We ran DFT (r2SCAN) on In2Ga3BP6 (Pmm2) and found that its lattice constant a is 3.819 Å, its lattice constant b is 3.819 Å, its lattice constant c is 16.77 Å, its density is 4.316 g/cm³ and its mean distance to the nearest neighbour is 2.340 Å.